Computed values

Task: estimate the r²SCAN result for Rh3Pd3Zn3InGa2 in Cmm2, no. 35 (at p = 8 GPa) (remark: without LO-TO splitting).
Answer: highest Γ-point phonon frequency 256 cm⁻¹

Q: What does PET-MAD-S 1.6 (machine-learned potential) give for PbGe2SSeTe in I4mm, no. 107 (at the lattice parameters of Sn2PbSSeTe) (remark: without LO-TO splitting)?
A: The highest Γ-point phonon frequency is 246 cm⁻¹.

Q: What does GGA-PBEsol give for Zr3AlC2 in P63/mmc (on the lattice of Ti3AlC2)?
A: The room-temperature resistivity is 49.3 micro-ohm cm.

Q: What does GGA-PBEsol give for BeCdSe2 in Pna21, no. 33?
A: The atomic volume is 21.7 Å³/atom.

Task: estimate the r²SCAN result for Sc6Al2CN in Fm-3m, no. 225 (ε_[111] = +2.4%, uniaxial).
Answer: room-temperature resistivity 22.8 micro-ohm cm

Task: estimate the LDA (VWN) result for AlLa2 in P4/mmm, no. 123 (at the lattice parameters of MgLa2).
Answer: DOS near E_F (about ±0.2 eV) 1.302 states/eV per atom

Task: estimate the HSE result for cubic BaFeO3 in Pm-3m, no. 221 (ε_biax = +2.4% in the (111) plane, all other strains zero).
Answer: computed band gap 0.00 eV

Q: What does HSE give for Ca3In2As4 in C2/m, no. 12?
A: The atomic volume is 28.2 Å³/atom.

Task: estimate the HSE result for Tl2HfBr2I4 in C2/m, no. 12.
Answer: unit-cell parameter a 13.60 Å, b 8.206 Å, c 8.154 Å, theoretical density 5.692 g/cc, average nearest-neighbor distance 2.921 Å and β (conventional cell) 126.4 degrees

Task: estimate the LDA result for L12 PtPd3 in Pm-3m (-1% biaxial strain in the (001) plane).
Answer: min. optical phonon freq. at Γ (imag. as negative) 144.0 cm⁻¹

Q: What does HSE give for Ag2Cu2TiTe4 in I-42m?
A: The computed minimum direct band gap is 1.790 eV.

Q: What does optB88-vdW give for Co2In2Ge in P-3m1, no. 164?
A: The DOS near E_F (about ±0.2 eV) is 0.763 states/eV per atom.